orthorhombic Mo$_5$W$_7$ (Cmmm), neutral Vac$_\text{W}$ (site 1 of 3), 24 atoms/cell; r²SCAN; average outward relaxation of the first-neighbor shell around the defect -0.023 Å; maximum displacement of a host atom from its unrelaxed position 0.038 Å
monoclinic BiAs$_3$S$_6$ (P2$_1$/m), two-dimensional crystal, 1 monolayer; HSE12; calculated band gap E$_g$ 1.7 eV
monoclinic ZrScSr$_2$O$_6$ (P2$_1$/c); r²SCAN; electronic DOS in a window of about ±0.4 eV centered on the Fermi energy 0.874 states/eV per atom
YO (R-3m), (10-10) surface, 10.3 Å film; r²SCAN; surface energy σ 1.0 J/m^2
TaPt2 (Immm), neutral Pt vacancy, 27-atom cell, Ta-rich; r²SCAN; defect formation enthalpy ΔH$_f$ 1.3 eV
cubic Zn$_3$Mo (Pm$\bar{3}$m), neutral Mo$_\text{Zn}$, Zn-rich limit, 32-atom supercell; LDA (remark: doubtful: it includes the strain energy of another functional's geometry); defect formation enthalpy ΔH$_f$ 1.6 eV
(10$\bar{1}$0)-oriented trigonal Co$_3$Fe$_2$Ge surface (P$\bar{3}$m1), film thickness 6.9 Å; HSE06; magnetic moment 1.9 μ_B/atom
trigonal NbTi$_4$ZrN$_6$ (P3m1), neutral Zr$_\text{Ti}$ (site 1 of 4), vs. pure elements, 48 atoms/cell; HSE06 (remark: doubtful: it includes the strain energy of another functional's geometry); defect formation enthalpy ΔH$_f$ -0.1 eV
(11$\bar{2}$0)-oriented hexagonal FeMn surface (P$\bar{6}$m2), film thickness 8.5 Å; PBEsol (remark: doubtful); average distance from each atom to its closest neighbor 2.377 Å; slab thickness between the outermost nuclei 7.473 Å; minimum atomic pair distance r$_{min}$ 2.343 Å
tetragonal AgAuPdSc (I$\bar{4}$m2), neutral Vac$_\text{Ag}$, vs. pure elements, 32 atoms/cell; HSE06 (remark: doubtful: it includes the strain energy of another functional's geometry); defect formation enthalpy ΔH$_f$ 1.0 eV
NaLaTi2O6 (R3), neutral Ti-on-Na antisite, 40-atom cell, from the pure elements; SevenNet-l3i5 (machine-learned potential); defect formation enthalpy ΔH$_f$ 0.0 eV
Nb$_2$HfSe$_6$, two-dimensional crystal; r²SCAN; electronic DOS in a window of about ±0.4 eV centered on the Fermi energy 0.498 states/eV per atom
Mg2V2O7 (C2/m); PBEsol; formation energy from the elements -2.6 eV per atom [experimental value: Mg2V2O7 (phase not stated): formation enthalpy = -2834.5 kJ/mol (298 K)]
orthorhombic Cu$_2$Fe$_3$Ni$_3$ (Cmmm); EAM (force field); compression modulus 133 GPa
monoclinic ordered In$_{0.5}$Al$_{0.5}$Se (Cc); PET-OMAD-S (machine-learned potential); lowest optical-branch frequency at the BZ center (negative for an imaginary mode) 32.32 cm⁻¹
antiperovskite SnCa$_3$O, Bi$_\text{Sn}$, site fraction 1/8; LDA (remark: doubtful: it includes the strain energy of another functional's geometry); substitution energy E$_{sub}$ -0.1 eV
(101)-oriented tetragonal In$_4$AuRh surface (P4/mmm), film thickness 14.8 Å; HSEsol; calculated band gap E$_g$ 0.0 eV
Pd2TeSe6 (P-31m), (11-20) surface, 6.7 Å film; SevenNet-l3i5 (machine-learned potential); surface energy σ 0.0 J/m^2
(101)-oriented tetragonal PtCr surface (P4/mmm), film thickness 10.8 Å; PBEsol+DMFT (remark: not the ground state); calculated band gap E$_g$ 0.0 eV
(001)-oriented monoclinic Ni$_2$Ti$_3$Si$_4$ surface (C2/m), film thickness 13.6 Å; r2SCAN+rVV10; electronic DOS in a window of about ±0.2 eV centered on the Fermi energy 0.554 states/eV per atom
tetragonal TiW$_3$Ta$_2$C$_6$ (P4mm), Si$_\text{C}$ (next to 4 Ta and 2 W), site fraction 1/24; PET-MAD-S 1.6 (machine-learned potential); substitution energy E$_{sub}$ 3.9 eV
monoclinic Al$_4$Y$_4$O$_{11}$ (Pm), La$_\text{Y}$ (site 1 of 4), site fraction 1/8; HISS; calculated largest eigenvalue gap in the neighborhood of the Fermi level 3.445 eV; calculated energy separation between the highest filled and lowest empty states 3.078 eV
Ta2WMn (Pmma); HSE06; formation energy from the elements 0.2 eV per atom
Cs3Tl2GaO6 (C2/m); SevenNet-0 (machine-learned potential); Debye temperature (elastic) 179.8 K